Ag9Cu in P4/m, (100) biaxial strain, ε = +3% by AM05 -> calculated band gap Eg 0.0 eV
MgHg2Zn3Te6 in Pmm2 by r2SCAN -> ΔEf -0.5 eV atom⁻¹
Ba2Cu2NiO2Se2 in I4/mmm by PBEsol -> ΔEf -1.3 eV atom⁻¹
Bi2PS2 in C2/m by LAK -> V/N 28 Å3/atom
TiVO4 in I41md, uniaxially strained by +2% along [100] by MGGAC -> net spin moment 0.2 μ_B/atom
Fr3RbCu4 in Pmmm, +1% biaxial strain in the (001) plane by HSE06 -> calculated band gap Eg 0.0 eV
ordered Mg0.25Cd0.75Se0.25Te0.75 in R3m by PBEsol -> bulk modulus B 42 GPa
C7H6ClNO2 in P-1, at p = 4.5 GPa by r2SCAN+D3(BJ) -> calculated smallest direct gap 3.481 eV